Calculated properties

- a-InGaZnO₄ at a low density of 5.53 g/cm³, O atom (of a hydroxyl; neighbours Ga at 1.88 Å (which has 4 O), Zn at 2.09 Å (4 O), Zn at 2.12 Å (5 O); H at 0.976 Å; 0.98 Å from the defect) at interstitial H (charge +1; as a hydroxyl; nearest metals Ga at 2.3 Å, Zn at 2.6 Å, Zn at 2.7 Å, Ga at 2.9 Å and In at 3.1 Å): r2SCAN (remark: not checked against measurements; a learned potential made the glass; without the cell's charged background, about 0.2 eV higher per unit of positive charge; with the core hole its sign may differ) initial-state ΔBE(O 1s) vs. the O mean in the defect-free film 1.78 eV, initial-state O 1s core-level shift (CLS) from the same atom's binding energy in the pristine structure 2.37 eV
- F-terminated Si(100)-(2×1) (one F per dimer atom), etch step F2(g) → F (on a further Si and a further Si) + F (on a further Si), with the surface's Si-Si parted (the first reaction of F2 near the Si-O back bond of (*O)2(*SiF)SiF; O inserted in two of its back bonds), periodic slab with a lateral area of 1.18 nm²: transition-state theory on rev-vdW-DF2//r2SCAN+rVV10 (remark: r2SCAN+rVV10 missed its lab check on barriers; another bond may react more easily; the saddle may be that of another motion) base-10 logarithm of the reaction rate in s⁻¹ per unoccupied site, starting from the gaseous reactant at 1 Torr and 25 °C 4.4, base-10 logarithm of the reaction rate in s⁻¹ per unoccupied site, starting from the gaseous reactant at 1 Torr and 250 °C 4.1, base-10 logarithm of the reaction rate in s⁻¹ per unoccupied site, starting from the gaseous reactant at 1 Torr and 600 °C 4.0, log10 k (k in s⁻¹, reaction from the adsorbed state, 25 °C) 11.6